Calculated properties

α-cristobalite SiO2(101) with a single-silanol density of 4.9 nm⁻², gain peak (mostly the O-H stretch of OH bonded to Si) in the infrared difference spectrum (after less before, reacting groups only, field normal to the surface, 20 cm-1 line width) of the step O-HfCl3* + tBuOH → O-HfCl2(OtBu)* + HCl (earlier: HfCl4 binds at O-H and loses Cl as HCl), 1.6 nm² supercell / r2SCAN+rVV10 (remark: such values missed their lab check in r2SCAN+rVV10; the product may have lower forms) / harmonic wavenumber: 3814 cm-1
diffusion of subsurface O toward the stepped Ir(211) surface, weakest-bound of 11 O adatoms per supercell (15.1 atoms/nm²), from its preferred site 2.15 to 4.3 Å below the surface to its preferred subsurface site in the top 2.15 Å, others still adsorbed / BEEF-vdW on rescaled rev-vdW-DF2 geometries (remark: not checked against measurements) / overall barrier (without zero-point energy): 1.57 eV
H-covered Ge(100)-p(2×1) with all dimers doubly occupied (one H per dimer Ge), C atom (in C4H12NSi; bonded to 2 H, N and C; one of 2 alike) of the adsorbed product of the step Ge-H* + SiH2(NEt2)2 → Ge-SiH2(NEt2)* + HNEt2, surface coverage 0.78 nm⁻² / r2SCAN ΔSCF on r2SCAN+rVV10 geometries (remark: not checked against measurements; the product may have lower forms) / core-level C 1s binding-energy shift (relative to C bonded to 2 H, N and C in gaseous SiH2(NEt2)2): -0.63 eV / initial-state part of the C 1s shift (relative to C bonded to 2 H, N and C in gaseous SiH2(NEt2)2): 0.56 eV / final-state (screening) part of the C 1s shift (relative to C bonded to 2 H, N and C in gaseous SiH2(NEt2)2): -1.19 eV
formation of Zn(C2H4)(C2H5) and CH4 from Zn(C2H5)2 and CH3 via gas-phase abstraction / transition-state theory with Eckart tunneling on r2SCAN-D4//ωB97X-D3(BJ) / log10 of the rate constant in cm³ molecule⁻¹ s⁻¹ (100 °C, high-pressure limit): -15.7 / log10 of the rate constant in cm³ molecule⁻¹ s⁻¹ (200 °C, high-pressure limit): -15.2 / log10 of the rate constant in cm³ molecule⁻¹ s⁻¹ (300 °C, high-pressure limit): -14.8 / log10 of the rate constant in cm³ molecule⁻¹ s⁻¹ (400 °C, high-pressure limit): -14.5
AlTiN2 [No. 141], Cl hopping between interstitial positions, at rest Cl takes a site of N and pushes that atom out, at the highest saddle for diffusion in three dimensions, Cl next to 2 Al and 2 Ti and 4 N, host N displaced off the lattice sites / DFT-r2SCAN / vibrational energy ħω of Cl in the fixed host (lower of two modes across the path): 60 meV / vibrational energy ħω of Cl in the fixed host (higher of two modes across the path): 64 meV
reaction Ru(Me-amd)2(CO)2* → Ru(Me-amd)2(CO)* + CO* on Al-terminated RuAl(100) precovered with 1.9 CH3CH(CH2)CH3 per nm², 1.61 nm² cell, Me-amd: N,N'-dimethylacetamidinate / optB88-vdW//rev-vdW-DF2 (remark: the same calculation in rev-vdW-DF2 missed its lab check on clean surfaces' barriers; the saddle has no imaginary mode on a rigid slab; DFT didn't follow the whole path; it binds differently on the clean surface) / energy of the transition state less that on the clean surface, both relative to the gas: -0.95 eV
monoclinic P21/c ZrO2 co-doped with La (12.5%) and W (6.25%) on the cation sublattice, unstressed, disorder represented by a single Zr26La4W2O64 quasirandom cell / DFT (LDA) (remark: not checked against measurements; the monoclinic phase is strongly distorted) / shortest edge of the pseudocubic cell: 5.136 Å / middle edge of the pseudocubic cell: 5.175 Å / longest edge of the pseudocubic cell: 5.382 Å
adsorbate-free Ru(0001), band of the umbrella of CH3 bonded to Si (one mode per cell) at the reacting site after the step SiHMe3 → SiMe3* + H*, 1.0 nm² supercell / r2SCAN+rVV10 (remark: such values missed their lab check in r2SCAN+rVV10; the product may have lower forms) / harmonic wavenumber: 1240 cm-1 / harmonic wavenumber with D in place of H: 972 cm-1
H-loss step NH3* → NH2* + H* on the ScSi(010) slab (Sc/Si-terminated, bulk cell edges c < a < b) / optB88-vdW//rev-vdW-DF2 (remark: the same calculation in rev-vdW-DF2 missed its lab check) / activation barrier from the adsorbed reactant: 1.07 eV / energy of the transition state relative to the gas-phase reactant: 0.02 eV
B4 zinc oxide, Zn-site Mn (MnZn), defect conc. 1E20/cm³, zero charge, 5 unpaired e⁻, directional avg. / HSE06 (partly with r2SCAN force constants) + T-matrix and Boltzmann transport (remark: the same calculation in r2SCAN missed its lab check; leaves out scattering by the defect's spin or reorientation) / reduction of the lattice thermal conductivity at 300 K: 2.9 % / added thermal resistivity at 300 K: 0.54 m K/kW
COOH adsorbed on Rh(111) precovered with 1.9 (MeCp) per nm², 1.57 nm² cell / r2SCAN+rVV10//rev-vdW-DF2 (remark: the same calculation in rev-vdW-DF2 missed its lab check on clean surfaces; the slab's lower magnetic state isn't used; the clean surface's cell may differ in width) / change in adsorption energy from the clean surface (positive if weaker): -0.09 eV
α-Ga2O3 (R-3c) with Ta on 3.12% of the Ga sites (1.3×10²¹ cm⁻³), periodic array of neutral dopants, at the undoped r2SCAN lattice, site symmetry 1, no spin-orbit coupling / TASK on r2SCAN geometries (remark: not checked against measurements; another form is close in energy, and other methods may prefer it; dopant states pin the Fermi level, so the carrier count is an estimate) / mean energy of the fourth-lowest majority-spin Ta d level in the conduction band (above the valence band edge): 6.00 eV / bottom of the fourth-lowest majority-spin Ta d level in the conduction band (above the valence band edge): 5.96 eV / top of the fourth-lowest majority-spin Ta d level in the conduction band (above the valence band edge): 6.02 eV / filling of the fourth-lowest majority-spin Ta d level in the conduction band: 0.0 % / share on Ta of the fourth-lowest majority-spin Ta d level in the conduction band: 76 %
substitutional vanadium on an titanium site in a-Ti35Al15N50, average over sites / RPBE on r2SCAN geometries (remark: not checked against measurements; a learned potential made the glass; sites were chosen for an easy hop of the host's atom) / barrier to hop into a neighbouring Ti vacancy: 0.79 eV
thermal ALD of CuAl on Al/Cu-terminated η2-CuAl(001) (axes b < c < a) from [Cu(Me-amd)]2, then AlI3, then H2, doses: 10 Pa for 2 s then 100 Pa for 10 s then 100 Pa for 10 s, with 5 s purges, Me-amd: N,N'-dimethylacetamidinate / a mean-field microkinetic model on RPBE//rev-vdW-DF2 (worse than guessing on published processes) (remark: this model missed its lab check; growth from the precursor alone may be false; the precursor already loosens a ligand as it lands; the model has no sink for the precursor's carbon, so any that stays limits growth; unlimited, CVD-like growth from an endless supply of gas, off the film's composition, with solid C favoured) / net Al growth per cycle (300 °C): 0.00 atoms/nm² / net Cu growth per cycle (300 °C): 4.5 atoms/nm² / net Al growth per cycle (400 °C): 0.00 atoms/nm² / net Cu growth per cycle (400 °C): 220 atoms/nm²
hexagonal La2O3(0001) hydroxylated to 10.0 OH groups per nm², band of the symmetric C-H stretch of CH3 bonded to Si (3 modes per cell) at the reacting site after the step O-H* + SiMe3(NMe2) → O-SiMe3* + HNMe2, 1.2 nm² supercell / r2SCAN+rVV10 (remark: such values missed their lab check in r2SCAN+rVV10; one of several forms of this termination; the product may have lower forms) / harmonic wavenumber of the band's lowest mode: 2989 cm-1 / harmonic wavenumber of the band's highest mode: 3002 cm-1
clean GaP(110) surface, etch step *GaF2 + HF(g) → *GaF2-F + H (on 1 P), where F is shared with Ga (HF splitting its H-F bond; once the site has reacted with 2 HF), surface unit cell of 1.25 nm² / r2SCAN+rVV10 / zero-point correction to the activation barrier (from an intermediate): -0.02 eV / zero-point correction to the transition-state energy (relative to the separated reactants): -0.07 eV / zero-point correction to the adsorption energy before reaction: 0.04 eV / zero-point correction to the reaction energy (from the separated reactants to the product): 0.01 eV
wurtzite gallium nitride [No. 186], Ga-site Os (OsGa), charge +2, spin 1/2, about Cs symmetry, nucleus: Os with 4 N at 1.88 to 1.96 Å, part of the defect and with the most spin / DFT-HSE06 (remark: transition-metal guests' couplings missed their lab check; the orbital term is left out, and may be large; the isotropic part lacks core polarization; in a test radical the isotropic part was over 25% off the all-electron value) / axial ¹⁸⁹Os hyperfine coupling b (A∥ = a + 2b): -69.4 MHz
rutile TiO2 with 1 In for Ti and 1 interstitial Li in 16 formula units, lowest arrangement found, stress-free, space group P1, the ideal rutile cell's axes a ≤ b, single domain at 0 K and fixed strain / DFT-PBEsol (remark: the same calculation in r2SCAN+rVV10 missed its lab check; the rutile cell can't hold a distortion that may lower it; undoped rutile TiO2 comes out much too soft) / permittivity between fields of ±1 MV/cm (along c): 211 / polarization induced by 1 MV/cm (along c, in the stiffer sense): 16.55 μC/cm² / energy density stored at 1 MV/cm (along c, in the stiffer sense): 7.89 J/cm³ / polarization induced by 1 MV/cm (along c, in the softer sense): 20.60 μC/cm² / energy density stored at 1 MV/cm (along c, in the softer sense): 10.52 J/cm³
In on Si's site near the interface of amorphous SiO2 on amorphous InGaZnO4, 5.5 Å into the amorphous SiO2 from interface 1, at a site bonded to 4 O / HISS (remark: one site in one model; involves a charge at which the stack's own anions bond to each other; the same calculation in HSE06 missed its lab check) / effective correlation energy U (charge 0): 0.14 eV
SiO2/4H-SiC(11-20) interface, C atom (bonded to 3 Si at 1.77 to 1.78 Å; 2.1 Å from the defect's centre; 2.0 Å into the 4H-SiC from the interface) at a Si vacancy (charge -3; spin moment 1 μB; 3.8 Å into the 4H-SiC from the interface) in a stack / PBEsol ΔSCF on HSE06 geometries (remark: atoms' shifts narrowly missed their lab check; one small model of the interface; the mean of any spin-split line) / core-level C 1s binding-energy shift (relative to the same atom without the defect): -2.92 eV
adsorbate-free Al(111), surface Al atom (bonded to 8 Al, and to Co of the adsorbate; 0.1 Å below the adsorbate-free surface's top heavy atom; one of 2 alike) beside the adsorbed product of the step CoCp2 → Co(C5H5)* + C5H5*, surface coverage 0.91 nm⁻² / PBEsol ΔSCF on r2SCAN+rVV10 geometries (remark: its lab check passed, but had no case like this; the product may have lower forms) / core-level Al 2p3/2 binding energy (from the Fermi level, calibrated to one measured line): 72.35 eV / core-level Al 2p3/2 binding-energy shift (relative to the substrate's own line): -0.29 eV
bond scission HCHO* → CH2* + O* on Mo(110) bearing 1.1 coadsorbed toluene per nm², 1.75 nm² surface supercell / RPBE//rev-vdW-DF2 (remark: the clean surface's cell may differ in width) / energy of the transition state less that on the clean surface, both relative to the gas: 0.00 eV
titanium disilicide [No. 70], freestanding 1.24 nm thick membrane with (111) surface orientation, made, shortest axis a, longest axis c, slab of 20 atomic planes terminated by Si on both sides, cut 0.28 Å above the next Si plane, top face carrying an ordered Cl layer at 4.4 atoms nm⁻² / RPBE on rescaled r2SCAN geometries (remark: this method missed its lab check on elements' work functions) / work function (mean of the top and bottom faces): 4.83 eV
gaseous Sc(NHMe)3, name: tris(methylamido)scandium / ωB97M-V//ωB97X-D3(BJ) (remark: not checked against measurements) / vertical ionization energy: 8.14 eV / adiabatic ionization energy: 7.56 eV